First-principles data

Crystal	Symmetry	Method	Result
intermetallic LiRhAl2	Fm-3m	r²SCAN+rVV10	density of states within about 0.2 eV of the Fermi level 0.351 states/eV per atom; mean Fermi velocity 8.579 10⁵ m/s
barium zinc silver silicide BaZn2AgSi	I4mm	LDA (VWN)	density of states within about 0.2 eV of the Fermi level 0.401 states/eV per atom